Computed values

| crystal | space group | functional | result |
|---|---|---|---|
| TaV2Rh | P42/mmc | r2SCAN | 5d orbital population per Ta atom (occupied states) 4.1; mean energy of the filled tantalum 5d states measured from the Fermi level -2.60 eV; 3d orbital population per V atom (occupied states) 3.9; mean energy of the filled vanadium 3d states measured from the Fermi level -1.73 eV; 4d orbital population per Rh atom (occupied states) 8.1; mean energy of the filled rhodium 4d states measured from the Fermi level -3.62 eV |
| Li3Ni(CO3)(PO4) | P21/m, no. 11 | r2SCAN+U | 3d orbital population per Ni atom (occupied states) 8.2; VBM-referenced center of mass of the occupied Ni 3d partial DOS -2.21 eV; 2p orbital population per C atom (occupied states) 1.4; VBM-referenced center of mass of the occupied C 2p partial DOS -6.10 eV; 3p orbital population per P atom (occupied states) 1.1; VBM-referenced center of mass of the occupied P 3p partial DOS -5.47 eV |
| Rb2ZnH4 | Pnma | r2SCAN | 4p orbital population per Rb atom (occupied states) 6.0; VBM-referenced center of mass of the occupied Rb 4p partial DOS -9.92 eV; 3d orbital population per Zn atom (occupied states) 10; VBM-referenced center of mass of the occupied Zn 3d partial DOS -4.83 eV; 1s orbital population per H atom (occupied states) 1.6; VBM-referenced center of mass of the occupied H 1s partial DOS -1.19 eV |
| orthorhombic Ti6Sn5 | - | r2SCAN | 3d orbital population per Ti atom (occupied states) 3.0; mean energy of the filled titanium 3d states measured from the Fermi level -1.35 eV; 5s orbital population per Sn atom (occupied states) 1.4; mean energy of the filled tin 5s states measured from the Fermi level -7.65 eV; 5p orbital population per Sn atom (occupied states) 3.0; mean energy of the filled tin 5p states measured from the Fermi level -2.86 eV |
| NH4FeMo2O8 | Pnma, no. 62 | r2SCAN+U | 2p orbital population per N atom (occupied states) 4.2; VBM-referenced center of mass of the occupied N 2p partial DOS -7.33 eV; 1s orbital population per H atom (occupied states) 0.4; VBM-referenced center of mass of the occupied H 1s partial DOS -7.34 eV; 3d orbital population per Fe atom (occupied states) 5.5; VBM-referenced center of mass of the occupied Fe 3d partial DOS -5.52 eV |
| MgTi2Co2 | P4/mbm, no. 127 | r2SCAN | 3d orbital population per Ti atom (occupied states) 3.0; mean energy of the filled titanium 3d states measured from the Fermi level -1.95 eV; 3d orbital population per Co atom (occupied states) 7.9; mean energy of the filled cobalt 3d states measured from the Fermi level -1.93 eV |
| Ni2PTe2 | P63/mmc | r2SCAN+rVV10 | 3d orbital population per Ni atom (occupied states) 8.8; mean energy of the filled nickel 3d states measured from the Fermi level -2.77 eV; 3p orbital population per P atom (occupied states) 3.6; mean energy of the filled phosphorus 3p states measured from the Fermi level -4.74 eV; 5s orbital population per Te atom (occupied states) 1.9; mean energy of the filled tellurium 5s states measured from the Fermi level -11.80 eV |
| CaTaRh | P4/nmm, no. 129 | r2SCAN | 5d orbital population per Ta atom (occupied states) 4.1; mean energy of the filled tantalum 5d states measured from the Fermi level -2.54 eV; 4d orbital population per Rh atom (occupied states) 8.3; mean energy of the filled rhodium 4d states measured from the Fermi level -3.37 eV |
| Y4Ru3Ag | P4/mmm, no. 123 | r2SCAN | 4d orbital population per Y atom (occupied states) 2.1; mean energy of the filled yttrium 4d states measured from the Fermi level -1.82 eV; 4d orbital population per Ru atom (occupied states) 7.5; mean energy of the filled ruthenium 4d states measured from the Fermi level -1.49 eV; 4d orbital population per Ag atom (occupied states) 9.7; mean energy of the filled silver 4d states measured from the Fermi level -5.39 eV |
| HfTa3Mn8 | P3m1, no. 156 | r2SCAN | 5d orbital population per Hf atom (occupied states) 3.3; mean energy of the filled hafnium 5d states measured from the Fermi level -2.22 eV; 5d orbital population per Ta atom (occupied states) 4.1; mean energy of the filled tantalum 5d states measured from the Fermi level -2.15 eV; 3d orbital population per Mn atom (occupied states) 5.7; mean energy of the filled manganese 3d states measured from the Fermi level -2.70 eV |
| Na2Ba2BiSb | P-6m2 | r2SCAN+rVV10 | 5s orbital population per Sb atom (occupied states) 1.8; VBM-referenced center of mass of the occupied Sb 5s partial DOS -8.37 eV; 5p orbital population per Sb atom (occupied states) 4.9; VBM-referenced center of mass of the occupied Sb 5p partial DOS -1.51 eV |
| C14H8AsF8N3S | C2/c, no. 15 | r2SCAN+rVV10 | 4p orbital population per As atom (occupied states) 0.9; VBM-referenced center of mass of the occupied As 4p partial DOS -7.10 eV; 2p orbital population per N atom (occupied states) 3.4; VBM-referenced center of mass of the occupied N 2p partial DOS -3.71 eV; 3p orbital population per S atom (occupied states) 2.6; VBM-referenced center of mass of the occupied S 3p partial DOS -5.09 eV |
| C10H10Cl2N2O2 | P21, no. 4 | r2SCAN+rVV10 | 2p orbital population per N atom (occupied states) 3.2; VBM-referenced center of mass of the occupied N 2p partial DOS -5.92 eV; 3p orbital population per Cl atom (occupied states) 5.1; VBM-referenced center of mass of the occupied Cl 3p partial DOS -3.84 eV |
| Fe3Ni12Ga | P4/mmm, no. 123 | r2SCAN | 3d orbital population per Fe atom (occupied states) 6.6; mean energy of the filled iron 3d states measured from the Fermi level -3.78 eV; 3d orbital population per Ni atom (occupied states) 8.8; mean energy of the filled nickel 3d states measured from the Fermi level -2.38 eV; 4s orbital population per Ga atom (occupied states) 1.3; mean energy of the filled gallium 4s states measured from the Fermi level -7.64 eV |
| Pd6Ge2As | P-62m, no. 189 | r2SCAN | 4d orbital population per Pd atom (occupied states) 9.3; mean energy of the filled palladium 4d states measured from the Fermi level -3.66 eV; 4s orbital population per Ge atom (occupied states) 1.4; mean energy of the filled germanium 4s states measured from the Fermi level -9.62 eV; 4p orbital population per Ge atom (occupied states) 2.7; mean energy of the filled germanium 4p states measured from the Fermi level -4.44 eV |
| C14H7N3O6 | P2/c | r2SCAN+rVV10 | 2p orbital population per C atom (occupied states) 2.6; VBM-referenced center of mass of the occupied C 2p partial DOS -4.50 eV; 1s orbital population per H atom (occupied states) 0.7; VBM-referenced center of mass of the occupied H 1s partial DOS -5.29 eV; 2p orbital population per O atom (occupied states) 4.4; VBM-referenced center of mass of the occupied O 2p partial DOS -3.03 eV |